First-principles data

r²SCAN predicts that Ca2PdZn5 (Cmcm, orthorhombic) has an interband imaginary permittivity ε″ at 3 eV of 6.2 and an interband imaginary permittivity ε″ at 5 eV of 3.8.